DFT results

[r²SCAN] Sn4GeSi3 (Cm), -0.8% biaxial strain in the (001) plane: longest distance from Si to its first shell of neighbours = 2.691 Å, strain normal to the (001) plane = 0.575 %